SOGGA run on PdGaF6 (P-1), neutral missing Ga atom (VGa), 32-atom cell, μi = μi(pure element) (remark: doubtful: it includes the strain energy of another functional's geometry) finished: defect formation energy = 7.2 eV
r2SCAN meta-GGA run on ordered BaSn0.5Ge0.5 (Amm2), (010) surface, 5.2 Å slab finished: surface energy = 0.6 J/m²
HSE06 hybrid DFT run on Ti2WMoTe8 (P-6m2), neutral Mo vacancy, 48-atom cell, from the pure elements (remark: doubtful: it includes the strain energy of another functional's geometry) finished: defect formation energy = 3.8 eV
r2SCAN meta-GGA run on Au4GeP10 (R3m), neutral missing Au atom (VAu) (4-fold site), 30-atom cell, μi = μi(pure element) finished: defect formation energy = 1.1 eV